CuAgMnSiTe4 in I-4, #82; LDA; maximum atom-resolved spin moment: 4.050 μB
A-Gd2O3, +1.12% shear deformation between [1-100] and [0001]; TASK; maximum atom-resolved spin moment: 6.746 μB